SevenNet-0 (machine-learned potential) predicts that TiNi₂ [Cmcm] has a lowest optical phonon at the zone centre (negative if imaginary) of 119.6 cm⁻¹. r²SCAN predicts that Sr4SnTe5 [I4/mmm] (remark: without LO-TO splitting) has a highest zone-center phonon frequency of 141 cm⁻¹. HSE gives Zr₂Au₃ [P4/nmm] a density of states within about 0.2 eV of the Fermi level of 0.305 states/eV per atom. rVV10 gives SrGe₂I₆ [C2/m] a shear modulus (Hill average) of 7.48 GPa, a Young's modulus (Hill average) of 19.58 GPa and a Poisson's ratio (Hill average) of 0.309.